DFT results

We ran r²SCAN+rVV10 on a surface O atom (bonded to Zr, and to Si of the adsorbate; accepting an H bond from O; 0.3 Å below the adsorbate-free surface's top heavy atom) beside the adsorbed product of the step O-H* + SiH3(NiPr2) → O-SiH3* + HNiPr2 on hydroxylated monoclinic ZrO2(-111) slab carrying 2.3 terminal OH groups, 2.3 bridging OH groups and 2.3 H2O molecules per square nanometer of surface (coverage 0.75 per nm²) (remark: the product may have lower forms) and found that its bond distance R(O–Zr) is 2.13 angstrom, its O–Si(ads) bond length is 1.62 angstrom and its acceptor···H separation in the H bond accepted from O–H is 1.64 angstrom.